Rh on Mg's site in MgO in Fm-3m (charge -1, spin 1, about Oh symmetry, nucleus: O with 5 Mg at 1.97 to 2.09 Å and 1 Rh at 2.28 Å, 2.28 Å from the atom with the most spin, mean of 6 alike) was studied in HSE06, where its isotropic ¹⁷O hyperfine coupling a equals -29.8 MHz, its axial ¹⁷O hyperfine coupling b (A∥ = a + 2b) equals -5.30 MHz, its quadrupole coupling eQVzz/h of ¹⁷O equals -0.94 MHz, its field-gradient asymmetry η equals 0.00, its net spin on the atom (in its Voronoi cell) equals 0.058 electrons and its net s spin on the atom (in its PAW sphere) equals 0.007 electrons.
Within DD-PBE0 on HSE06 geometries, Al on Y's site next to interstitial H in cubic Y2O3 in Ia-3 (charge +2, spin 1/2, on the Y site with 6 O at a mean 2.28 Å, about C1 symmetry, nucleus: O with 4 Y at 2.23 to 2.38 Å, 2.75 Å from the atom with the most spin) is found to have an isotropic ¹⁷O hyperfine coupling a of -14.4 MHz, an axial ¹⁷O hyperfine coupling b (A∥ = a + 2b) of -12.0 MHz and a net spin on the atom (in its Voronoi cell) of 0.067 electrons.
Within PBEsol on HSE06 geometries, the Sr–Sr complex (Sr_Hf–Sr_Hf) in o-HfO2 in Pca2_1 (charge -1, spin 1/2, about C1 symmetry, nucleus: O with 1 O at 2.06 Å and 4 Hf at 2.14 to 2.29 Å, 2.06 Å from the atom with the most spin) (remark: the electron may be partly the host's own) is found to have an isotropic ¹⁷O hyperfine coupling a of -61.8 MHz, an axial ¹⁷O hyperfine coupling b (A∥ = a + 2b) of -53.6 MHz, a quadrupole coupling eQVzz/h of ¹⁷O of -5.22 MHz and a net spin on the atom (in its Voronoi cell) of 0.339 electrons.
Within PBEsol on HSE06 geometries, the Ca–vacancy complex (Ca_Al–V_O) in corundum (Al2O3) (charge +2, spin 1/2, about C1 symmetry, nucleus: O with 3 Al at 1.84 to 1.91 Å and 1 Ca at 2.33 Å, 2.67 Å from the atom with the most spin) is found to have an isotropic ¹⁷O hyperfine coupling a of -2.39 MHz, an axial ¹⁷O hyperfine coupling b (A∥ = a + 2b) of -6.54 MHz, a quadrupole coupling eQVzz/h of ¹⁷O of 2.76 MHz and a net spin on the atom (in its Voronoi cell) of 0.039 electrons.
The F–Ga complex (F_O–Ga_Zr) in monoclinic ZrO2 in P2_1/c (charge -1, spin 1/2, on the O site with 3 Zr at a mean 2.09 Å, about C1 symmetry, nucleus: O with 3 Zr at 2.10 to 2.20 Å and 1 Ga at 2.27 Å, 2.27 Å from the atom with the most spin) was studied in DD-PBE0 on HSE06 geometries (remark: this charge is never the stable one), where its isotropic ¹⁷O hyperfine coupling a equals -84.2 MHz, its axial ¹⁷O hyperfine coupling b (A∥ = a + 2b) equals -6.19 MHz and its net spin on the atom (in its Voronoi cell) equals 0.061 electrons.
Within PBEsol on HSE06 geometries, Os on the Ti site (Os_Ti) in rutile TiO2 (charge +2, spin 1, about C2h symmetry, nucleus: O with 1 Os at 1.95 Å and 2 Ti at 2.00 to 2.01 Å, 1.95 Å from the atom with the most spin, mean of 2 alike) is found to have an isotropic ¹⁷O hyperfine coupling a of -0.81 MHz, an axial ¹⁷O hyperfine coupling b (A∥ = a + 2b) of 5.35 MHz, a quadrupole coupling eQVzz/h of ¹⁷O of -3.24 MHz and a net spin on the atom (in its Voronoi cell) of 0.142 electrons.
Within PBEsol on HSE06 geometries, the Li–H complex (Li_Ga–H_i) in monoclinic Ga2O3 (charge +1, spin 1, on the Ga site with 4 O at a mean 1.84 Å, about Cs symmetry, nucleus: O with 3 Ga at 1.85 to 2.01 Å, 2.44 Å from the atom with the most spin, mean of 2 alike) is found to have an isotropic ¹⁷O hyperfine coupling a of -15.2 MHz, an axial ¹⁷O hyperfine coupling b (A∥ = a + 2b) of -17.9 MHz, a quadrupole coupling eQVzz/h of ¹⁷O of 1.76 MHz and a net spin on the atom (in its Voronoi cell) of 0.221 electrons.
The Al–W complex (Al_Hf–W_Hf) in ZrHfO4 in Pc (polar orthorhombic phase, Hf and Zr in alternate (001) planes, charge -1, spin 1, about C1 symmetry, nucleus: O with 1 W at 2.06 Å, 1 Hf at 2.13 Å and 1 Zr at 2.14 Å, 2.06 Å from the atom with the most spin) was studied in r²SCAN on HSE06 geometries (remark: in a test radical the isotropic part was over 25% off the all-electron value), where its isotropic ¹⁷O hyperfine coupling a equals -1.92 MHz and its axial ¹⁷O hyperfine coupling b (A∥ = a + 2b) equals 2.04 MHz.
Within HSE06, W on the Ti site (W_Ti) in antiferrodistortive TiSrO3 (charge +1, spin 1/2, about C1 symmetry, nucleus: O with 1 W at 1.94 Å, 1 Ti at 2.01 Å and 2 Sr at 2.72 to 2.74 Å, 1.94 Å from the atom with the most spin) (remark: some of the distortion may be the host's own) is found to have an isotropic ¹⁷O hyperfine coupling a of 2.79 MHz, an axial ¹⁷O hyperfine coupling b (A∥ = a + 2b) of -3.65 MHz, a quadrupole coupling eQVzz/h of ¹⁷O of -1.54 MHz, a field-gradient asymmetry η of 0.25, a net spin on the atom (in its Voronoi cell) of 0.034 electrons and a net p spin on the atom (in its PAW sphere) of 0.006 electrons.
Co on the Ge site (Co_Ge) in rutile GeO2 (charge -2, spin 3/2, about D2h symmetry, nucleus: O with 3 Ge at 1.87 to 1.90 Å, 4.46 Å from the atom with the most spin, mean of 8 alike) was studied in HSE06, where its isotropic ¹⁷O hyperfine coupling a equals -0.54 MHz, its axial ¹⁷O hyperfine coupling b (A∥ = a + 2b) equals -0.21 MHz, its quadrupole coupling eQVzz/h of ¹⁷O equals 8.08 MHz, its field-gradient asymmetry η equals 0.18, its net spin on the atom (in its Voronoi cell) equals 0.002 electrons and its net p spin on the atom (in its PAW sphere) equals 0.001 electrons.
The Si–Si complex (Si_Hf–Si_Hf) in zircon-type HfSiO4 (charge +3, spin 3/2, about C1 symmetry, nucleus: O with 1 Si at 1.64 Å and 2 Hf at 2.15 to 2.22 Å, 4.43 Å from the atom with the most spin) was studied in PBEsol on HSE06 geometries, where its isotropic ¹⁷O hyperfine coupling a equals -2.56 MHz, its axial ¹⁷O hyperfine coupling b (A∥ = a + 2b) equals -4.39 MHz, its quadrupole coupling eQVzz/h of ¹⁷O equals -2.19 MHz and its net spin on the atom (in its Voronoi cell) equals 0.081 electrons.
The F–Ge complex (F_O–Ge_La) in hexagonal La2O3 in P-3m1 (charge -1, spin 1/2, on the O site with 4 La at a mean 2.39 Å, about C1 symmetry, nucleus: O with 1 Ge at 1.99 Å and 5 La at 2.63 to 2.96 Å, 1.99 Å from the atom with the most spin) was studied in PBEsol on HSE06 geometries (remark: this charge is never the stable one), where its isotropic ¹⁷O hyperfine coupling a equals -0.63 MHz, its axial ¹⁷O hyperfine coupling b (A∥ = a + 2b) equals -6.10 MHz, its quadrupole coupling eQVzz/h of ¹⁷O equals -3.02 MHz and its net spin on the atom (in its Voronoi cell) equals 0.054 electrons.
The Ge–Hf complex (Ge_Si–Hf_Si) in quartz (SiO2) in P3_221 (charge -1, spin 1/2, about C1 symmetry, nucleus: O with 1 Si at 1.59 Å and 1 Ge at 1.83 Å, 1.83 Å from the atom with the most spin) was studied in DD-PBE0 on HSE06 geometries (remark: a lower, rearranged state exists), where its isotropic ¹⁷O hyperfine coupling a equals -144 MHz, its axial ¹⁷O hyperfine coupling b (A∥ = a + 2b) equals -20.0 MHz, its quadrupole coupling eQVzz/h of ¹⁷O equals -4.67 MHz and its net spin on the atom (in its Voronoi cell) equals 0.128 electrons.